| Crystal | Space group | Case | Theory | Remark | Result |
|---|---|---|---|---|---|
| BiSF | P3m1, no. 156 | freestanding sheet, 1-layer slab | r2SCAN+D3(BJ) | doubtful | CBM depth below vacuum 5.0 eV |
| Bi₄Se₂S | C2/m, no. 12 | - | rev-vdW-DF2 | - | V/N 30 A^3/atom |
| Cd₈S₇Se | Pmm2, no. 25 | neutral sulfur on the cadmium site (site 5 of 6), supercell size: 32 atoms, reference: pure elements | mBEEF | doubtful: it includes the strain energy of another functional's geometry | E_f 3.5 eV |
| AlCo₃Y₂Ge₄ | P4̄m2, no. 115 | indium replacing aluminum, sublattice concentration 1/4 | SevenNet-l3i5 (machine-learned potential) | - | substitutional energy 0.9 eV |
| CaNi4Sn2 | I4/mcm | - | r2SCAN+rVV10 | - | density of states within about 0.4 eV of the Fermi energy 0.645 states/eV per atom |
| TiIn₂F₆(010) | C2/m, no. 12 | 15.0 Å thick | DFT-HSE06 | - | CBM depth below vacuum 4.2 eV |
| Sn₄Co | P4/nbm, no. 125 | - | SevenNet-0 (machine-learned potential) | - | V/N 23 A^3/atom |
| CuPt₂ | P6₃/mmc, no. 194 | - | DFT-HSE06 | - | computed band gap 0.0 eV |
| AlInCu₂O₄ | Imm2, no. 44 | magnesium replacing aluminum, sublattice concentration 1/4 | r2SCAN+rVV10 | - | substitutional energy 1.6 eV |
| Hf₂S(112̄0) | P3̄m1, no. 164 | 10.3 Å thick | DFT-PBEsol | - | γ_surf 2.0 J/m² |
| Mg4CdBeS3Te3 | Cm | - | r2SCAN50 | - | median optical excitation energy 8.950 eV |
| PtNi₂F₈(110) | C2/m, no. 12 | 10.8 Å thick | r2SCAN+rVV10 | not the ground state | CBM depth below vacuum 5.1 eV |
| Pb₂Ru | P4/mmm, no. 123 | - | DFT-HSE06 | - | density of states within about 0.4 eV of the Fermi energy 0.738 states/eV per atom |
| Ga5Al2As5Sb2 | P1 | neutral As interstitial, 28-atom cell | DFT-HSE06 | - | computed max. energy gap near E_F 0.759 eV; computed ε(lowest unoccupied) − ε(highest occupied) 0.000 eV |
| Al₄Co₄Rh₂Ru₂TiTa₃ | Fmm2, no. 42 | - | PBEsol+DMFT | - | highest long-lived on-site d-electron moment in the paramagnetic (PM) phase 0.609 μB; maximum equal-time d-shell moment 1.550 μB; quasiparticle mass renormalization 1.782 |
| Al₅Rh₂ | P6₃/mmc, no. 194 | germanium replacing aluminum (next to 6 Al and 6 Rh), sublattice concentration 1/20 | optB88-vdW | - | density of states within about 0.4 eV of the Fermi energy 0.239 states/eV per atom |
| NbO | Pm3̄m, no. 221 | fluorine replacing oxygen, sublattice concentration 1/12 | DFT-PBEsol | - | substitutional energy 1.9 eV |
| WGe2 | I4/mmm | (101) surface, 15.3 Å film | PET-OMAD-S (machine-learned potential) | - | γ_surf 1.7 J/m² |
| PrPdGa | Pnma | - | SevenNet-l3i5 (machine-learned potential) | - | V/N 22 A^3/atom |
| Cd₂SSe(112̄0) | P3m1, no. 156 | 6.3 Å thick | DFT-r2SCAN | - | CBM depth below vacuum 3.9 eV |
| Sn₂BaTe₃ | P1̄, no. 2 | - | SG4 | - | hole effective mass (harmonic mean over directions) 0.157 m₀ |
| PdSc₃Ge₃ | C2/m, no. 12 | - | DFT-r2SCAN | - | density of states within about 0.4 eV of the Fermi energy 0.440 states/eV per atom |
| Al₈ZrB₁₈ | R3̄m, no. 166 | two solute atoms far from each other | MS-B86bl | doubtful: it includes the strain energy of another functional's geometry | pair binding energy (negative = bound) -0.011 eV |
| MnMg₂I₆ | - | neutral manganese vacancy in a sheet, cell size N_atoms = 36 | r2SCAN+rVV10 | - | net spin magnetic moment per cell 13 μB; maximum local spin moment 4.485 μB |